Calculated properties

crystal; space group; functional; result
Zn2Nb2Te5; P1; r2SCAN+rVV10; "mass density 6.60 g/cm³; energy relative to competing phases 76 meV per atom; cohesive energy 3.74 eV per atom; N(EF) 0.36 per eV per atom"
Ca2FeGaO5; Ima2; r2SCAN meta-GGA; "mass density 4.30 g/cm³; energy relative to competing phases 0 meV per atom; cohesive energy 5.41 eV per atom"